crystal & case & theory & remark & result \\
\hline
TiN(111) capped by 1 ML O in the next-layer N positions, with one in three O bearing H & bis(tert-butylimido)bis(dimethylamido)molybdenum adsorbed, 1.62 nm² periodic slab model & r2SCAN+rVV10 & not checked against measurements & E$_{ads}$ of the molecule (negative = bound) -1.41 eV \\
β-Si$_3$N$_4$(0001) surface terminated with 6.0 Si-H and 6.0 NH groups per nm² & reaction Si-H* + Ru(EtCp)2 → Si-Ru(EtCp)* + EtCpH (Ru(EtCp)2 = bis(ethylcyclopentadienyl)ruthenium), supercell area 1.50 nm², p$_{gas}$ = 10 Pa & transition-state theory on optB88-vdW//r2SCAN+rVV10 & r2SCAN+rVV10 missed its lab check on sticking probabilities & lg(r$_{net}$ / s⁻¹) per site, competing pathways excluded, T = 150 °C -21.0; lg(r$_{net}$ / s⁻¹) per site, competing pathways excluded, T = 250 °C -17.2; lg(r$_{net}$ / s⁻¹) per site, competing pathways excluded, T = 350 °C -14.5; lg(r$_{net}$ / s⁻¹) per site, competing pathways excluded, T = 450 °C -12.6 \\
a-Ta$_2$O$_5$ (4.7 OH/nm²) & reaction Ru(cymene)(chd) → Ru(cymene)* + chd (Ru(cymene)(chd) = (1,3-cyclohexadiene)(p-cymene)ruthenium), supercell area 1.27 nm², p$_{gas}$ = 10 Pa & transition-state theory on optB88-vdW//r2SCAN+rVV10 & r2SCAN+rVV10 missed its lab check on sticking probabilities; a lower path may exist; one patch of a glass that a learned potential made; the slab has a lower form; with estimated vibrations & log10 of the rate constant from the adsorbed state in s⁻¹ at 250 °C -9.2 \\
aminated m-HfO$_2$(001) (3.8 μ-NH$_2$ and 3.8 μ-OH per nm²) & reaction C4H9S* + H* → BuSH at a full inhibitor layer of butanethiol (bound by BuSH + NH2* → C4H9S* + NH3; 3.8 per nm²), 1.06 nm² periodic slab model & optB88-vdW//r2SCAN+rVV10 & r2SCAN+rVV10 missed its lab check on layers' densities and losses; the slab has a lower form & ΔE$_{rxn}$ to the adsorbed products 0.36 eV; reaction energy to the separated products 1.70 eV; product desorption energy 1.34 eV \\
bare Ru(0001) & reaction [C8H18O3P]H* + Ru(EtCp)2 → [C8H18O3P]Ru(EtCp)* + EtCpH (Ru(EtCp)2 = bis(ethylcyclopentadienyl)ruthenium) at a full inhibitor layer of octylphosphonic acid (bound by OctPO3H2 → PC8H18O3* + ½ H2; 5.7 per nm²), less one molecule per cell,, 1.57 nm² cell, gas at 10 Pa & transition-state theory on rev-vdW-DF2//r2SCAN+rVV10 & not checked against measurements; a higher saddle may lie on the way; an inhibitor lifts off the surface, over an unknown barrier; an unconfirmed saddle; the reference layer relaxed to a lower form; with estimated vibrations & log10 of the rate constant from the adsorbed state in s⁻¹ at 250 °C -16.6 \\
a-WO$_3$ surface (4.1 OH nm⁻²) representing the native oxide of tungsten & reaction MoCl5 → MoCl4* + Cl* at a full inhibitor layer of acetic acid (bound by AcOH + OH* → C2H3O2* + H2O; 3.4 per nm²), less one molecule per cell,, 1.46 nm² periodic slab model & optB88-vdW//r2SCAN+rVV10 & not checked against measurements; one patch of a glass that a learned potential made & reaction energy from the separated reactants to the adsorbed products -1.37 eV \\
4H-SiC(0001), with one OH on each top Si atom & reaction O-H* + HfCp(NMe2)3 → O-Hf(C5H5)(NMe2)2* + HNMe2 (HfCp(NMe2)3 = (cyclopentadienyl)tris(dimethylamido)hafnium), 0.98 nm² cell & r2SCAN+rVV10 & on the hexagonally stacked one of this polytype's two terraces & Bader charge on the reacting O atom in the transition state -1.53 e; Bader charge on the reacting H atom in the transition state 0.60 e; Bader charge on the reacting Hf atom in the transition state 2.35 e; Bader charge on the reacting N atom in the transition state -1.23 e \\
wz-CoO(0001) with 5.7 bridging OH nm⁻², as a model of the native oxide on cobalt & HfCl4 adsorbed on a full inhibitor layer of (dimethylamino)trimethylsilane (bound by SiMe3(NMe2) + H* → SiC3H9* + C2H7N; 2.8 per nm²), less one molecule per cell,, 1.40 nm² periodic slab model & rev-vdW-DF2//r2SCAN+rVV10 & not checked against measurements; this method nearly closes the oxide's gap & E$_{ads}$ of the molecule (negative = bound) -2.97 eV \\
clean Cu(110) surface & HfCl4 adsorbed on a full inhibitor layer of (dimethylamino)trimethylsilane (bound by SiMe3(NMe2) → SiC5H14N* + ½ H2; 1.9 per nm²), less one molecule per cell,, 1.08 nm² periodic slab model & transition-state theory on rev-vdW-DF2//r2SCAN+rVV10 & not checked against measurements; the inhibitors move aside, over an unknown barrier; with estimated vibrations & Arrhenius E$_a$ for molecular desorption at 250 °C 1.78 eV; log10 k$_{des}$ (k$_{des}$ in s⁻¹) for desorption of the intact molecule at 150 °C -3.9; log10 k$_{des}$ (k$_{des}$ in s⁻¹) for desorption of the intact molecule at 250 °C 0.1; log10 k$_{des}$ (k$_{des}$ in s⁻¹) for desorption of the intact molecule at 350 °C 2.9 \\
clean W(110) surface & reaction [C2H5O]* + HfCl4 → Cl* + [C2H5O]HfCl3 at a full inhibitor layer of (3-aminopropyl)triethoxysilane (bound by APTES → SiC7H18NO2* + C2H5O*; 1.3 per nm²), supercell area 1.48 nm², p$_{gas}$ = 10 Pa & transition-state theory on rev-vdW-DF2//r2SCAN+rVV10 & not checked against measurements; the reference layer relaxed to a lower form; with estimated vibrations & log10 of the rate constant from the adsorbed state in s⁻¹ at 250 °C 1.6 \\
a-Al$_2$O$_3$ (7.2 OH/nm²) & reaction [C8H17O3P]H* + MoO2Cl2 → [C8H17O3P]MoO2Cl* + HCl at a full inhibitor layer of octylphosphonic acid (bound by OctPO3H2 → OctPO3H2*; 4.5 per nm²), less one molecule per cell,, supercell area 1.11 nm², p$_{gas}$ = 10 Pa & transition-state theory on r2SCAN+rVV10 & not checked against measurements; from a constrained structure, not a true saddle; one patch of a glass that a learned potential made; the products lie above the transition state; the reference layer relaxed to a lower form; the slab has a lower form; with estimated vibrations & Arrhenius activation energy of the reaction from the adsorbed state at 400 °C 0.51 eV; log10 of the forward prefactor in s⁻¹ at 400 °C, with the adsorbed state as the initial state 13.2; log10 of the rate constant from the adsorbed state in s⁻¹ at 400 °C 9.4; log10 of the reaction probability per surface collision at 400 °C -3.0 \\
α-cristobalite SiO2(101) with 4.9 Si-H per nm² & (1-ethyl-1,4-cyclohexadiene)(ethylbenzene)ruthenium adsorbed, 1.63 nm² cell, gas at 10 Pa & transition-state theory on r2SCAN+rVV10 & not checked against measurements & log10 θ$_{eq}$ of the intact molecule at 250 °C, neglecting reactions -8.6 \\
Mo(110), with half a layer of O in threefold hollows (2×1) & reaction Ru(EtCp)2 → C14H17Ru* + H* (by C-H scission, on the surface's metal atoms; Ru(EtCp)2 = bis(ethylcyclopentadienyl)ruthenium) at a full inhibitor layer of butanethiol (bound by BuSH → C4H9S* + ½ H2; 5.0 per nm²), less one molecule per cell,, 1.82 nm² cell & r2SCAN+rVV10 & an unconfirmed saddle; the reference layer relaxed to a lower form & transition-state C–H distance (reacting atoms) 1.78 Å; transition-state H–Mo distance (reacting atoms) 1.84 Å; transition-state C–Mo distance (reacting atoms) 2.53 Å \\
bare Rh(111) & reaction Ru(tmm)(CO)3 → C7H5O3Ru* + H* (by C-H scission; Ru(tmm)(CO)3 = tricarbonyl(trimethylenemethane)ruthenium), 0.99 nm² cell, gas at 10 Pa & transition-state theory on rev-vdW-DF2//r2SCAN+rVV10 & this method missed its lab check on sticking probabilities; its electronic state is in doubt; other bonds change too; r2SCAN+rVV10's magnetism here may be an artefact & log10 of the back-reaction rate constant in s⁻¹ at 250 °C 6.5; log10 of the reaction probability per surface collision at 250 °C 0.0 \\
bare Pt(111) & (ethylcyclopentadienyl)(pyrrolyl)ruthenium adsorbed, 1.07 nm² cell & transition-state theory on rev-vdW-DF2//r2SCAN+rVV10 & this method missed its lab check on desorption; a lower, reacted state exists; its electronic state is in doubt & Arrhenius E$_a$ for molecular desorption at 250 °C 1.86 eV; log10 k$_{des}$ (k$_{des}$ in s⁻¹) for desorption of the intact molecule at 150 °C -3.7; log10 k$_{des}$ (k$_{des}$ in s⁻¹) for desorption of the intact molecule at 250 °C 0.6; log10 k$_{des}$ (k$_{des}$ in s⁻¹) for desorption of the intact molecule at 350 °C 3.4; log10 k$_{des}$ (k$_{des}$ in s⁻¹) for desorption of the intact molecule at 450 °C 5.5 \\
bare (001) face of TiSi$_2$ in the C54 structure (Strukturbericht notation) & reaction C5H4N* + H2O → pyridine + OH* at a full inhibitor layer of pyridine (bound by pyridine → C5H4N* + H*; 3.8 per nm²), supercell area 1.57 nm², p$_{gas}$ = 10 Pa & transition-state theory on rev-vdW-DF2//r2SCAN+rVV10 & r2SCAN+rVV10 missed its lab check on layers' densities and losses; other bonds change too; the loss may only thin the layer; the slab has a lower form & lg(r$_{net}$ / s⁻¹) per site, competing pathways excluded, T = 150 °C -1.6; lg(r$_{net}$ / s⁻¹) per site, competing pathways excluded, T = 250 °C -1.0; lg(r$_{net}$ / s⁻¹) per site, competing pathways excluded, T = 350 °C -0.6; lg(r$_{net}$ / s⁻¹) per site, competing pathways excluded, T = 450 °C -0.2 \\
amorphous MoO3 with 4.1 OH per nm² (a model of molybdenum's native oxide) & reaction MoCl5 → MoCl4* + Cl* at a full inhibitor layer of butylphosphonic acid (bound by BuPO3H2 + OH* → PC4H10O3* + H2O; 3.4 per nm²), 1.46 nm² cell & optB88-vdW//r2SCAN+rVV10 & not checked against measurements; a product has no bond to the surface, and might desorb; a surface atom is drawn up, over an unknown barrier; may be too low, as electrons probably enter the slab's coarsely sampled conduction band; one patch of a glass that a learned potential made & reaction energy from the separated reactants to the adsorbed products -1.76 eV \\
H-terminated Ge(100)-(2×1), one H per surface dimer atom & tetrakis(dimethylamido)hafnium adsorbed, 1.28 nm² periodic slab model & r2SCAN+rVV10 & not checked against measurements & E$_{ads}$ of the molecule (negative = bound) -0.70 eV \\
bare TaN(100), cubic phase, distorted & reaction HfCp(OMe)3 → Hf(C5H5)(OMe)2* + OMe* (HfCp(OMe)3 = (cyclopentadienyl)trimethoxohafnium), 1.54 nm² periodic slab model & r2SCAN+rVV10 & not checked against measurements; a structure isn't fully relaxed; the ideal slab's distortion is peculiar to this cell & ΔE$_{rxn}$ (separated reactants → adsorbed products, surface annealed) -3.70 eV \\
clean Cu(111) compared with amorphous SiO$_2$ with an OH density of 4.1 nm⁻² & initial uptake of (cyclopentadienyl)trimethoxohafnium with no inhibitor, P$_{prec}$ = 10 Pa & transition-state theory on r2SCAN+rVV10 (no better than guessing on published processes) & this method missed its lab check on sticking probabilities; first steps on ideal surfaces, not a film's selectivity; one patch of a glass that a learned potential made; the limits are for a further step that takes 1 s or no time; the slab has a lower form; this approach missed its lab check on selectivity & lower limit of log_10[R$_{uptake}$(Cu(111))/R$_{uptake}$(SiO$_2$)] at 250 °C -2.5; lower limit of log_10[R$_{uptake}$(Cu(111))/R$_{uptake}$(SiO$_2$)] at 350 °C -3.9 \\
disordered RuO2 layer on Ru(0001), with 3.8 OH per nm² (a model of ruthenium's native oxide), carrying the product of O-H* + MoOCl4 → O-MoOCl3* + HCl & reaction MoOCl3* + H2 → MoHCl3(OH)*, 1.57 nm² periodic slab model & r2SCAN+rVV10 & one patch of a glass that a learned potential made & d(H–O) of the new bond in the product 0.97 Å; d(Mo–H) of the new bond in the product 1.74 Å \\